{"formula": "reaction Ru(CH2CHCH2)2(cod)* → Ru(CH2CHCH2)(CH2CCH2)(cod)* + H* on Ru(0001)", "case": "cod: 1,5-cyclooctadiene", "xc": "harmonic transition-state theory on r²SCAN+rVV10//rev-vdW-DF2", "remark": "the same calculation in rev-vdW-DF2 missed its lab check on barriers; it probably has a faster way to split", "200 °C forward rate constant, log10(k/s⁻¹)": 12.2, "300 °C forward rate constant, log10(k/s⁻¹)": 12.4, "400 °C forward rate constant, log10(k/s⁻¹)": 12.5, "log10 of the reaction probability per incident gas molecule at 300 °C": 0.0}
{"formula": "elementary step Mo(C2H5)I3* + * → Mo(C2H4)I3* + H* on Mo(110)", "xc": "harmonic transition-state theory on RPBE//rev-vdW-DF2", "200 °C forward rate constant, log10(k/s⁻¹)": 3.7, "300 °C forward rate constant, log10(k/s⁻¹)": 5.2, "400 °C forward rate constant, log10(k/s⁻¹)": 6.3, "log10(k_rev/s⁻¹) at 300 °C, per site at unit coverages": 1.3}